First-principles data

HSE06-D3(BJ)//r2SCAN+rVV10 with a CCSD(T) cluster correction predicts that the reaction O-SiH2(NHtBu)* + N2O → O-SiH(NHtBu)(OH)* + N2 (oxidant's insertion; following O-H* + SiH2(NHtBu)2 → O-SiH2(NHtBu)* + tBuNH2; the grafted Si is bonded to one O of the surface) on hydroxylated α-cristobalite SiO2(101) (single silanols, 4.9 OH/nm²) (computational cell spanning 1.63 nm^2) (remark: not checked against measurements; a lower path may exist) has a transition-state energy above the adsorbed reactants of 2.17 eV, a barrier height measured from the separated reactants of 1.88 eV, a reverse barrier from the adsorbed products of 6.83 eV and an overall barrier E_b (biggest climb from any state to a downstream state, up to and including desorption) of 2.17 eV.

r2SCAN+rVV10 predicts that a surface S atom (bonded to Ge, and to Al of the adsorbate; 0.1 Å below the adsorbate-free surface's top heavy atom) beside the adsorbed product of the step S-H* + AlMe3 → S-AlMe2* + CH4 on Ge(100)-(2×1) with one SH and one H coadsorbed on each dimer in a non-alternating arrangement along the row (θ = 0.78 nm⁻²) (remark: the product may have lower forms) has an internuclear distance of the sulfur-germanium bond of 2.21 Å and a substrate–adsorbate bond distance d(S–Al) of 2.28 Å.

r2SCAN predicts that an In atom (bonded to 6 O at 2.09 to 2.54 Å) (the lower in coupling of 2 such) in amorphous In2O3 (defect-free, quenched sample 5) (remark: such values missed their lab check, which had only other elements; a learned potential made the glass) has a C_Q (e²qQ/h) of ¹¹⁵In of 165 MHz and an asymmetry parameter η of the electric field gradient tensor of 0.70.

r2SCAN gives an O atom (bonded to 1 In and 3 Zn; to 1 In and 4 Zn without the defect; 3.05 Å from the defect) at interstitial H (charge -1; as H on metal; nearest metals Zn at 1.6 Å, Zn at 1.8 Å, Zn at 2.2 Å, Zn at 3.3 Å and Zn at 3.3 Å) in amorphous In-Zn oxide (In:Zn = 1:5) (remark: such values missed their lab check; a learned potential made the glass; usually not the lowest form at this charge; includes a lasting rearrangement of the glass; the sign means little, as η is near 1) a ¹⁷O quadrupole coupling constant (C_Q) of 1.65 MHz and an asymmetry parameter η of the electric field gradient tensor of 0.95.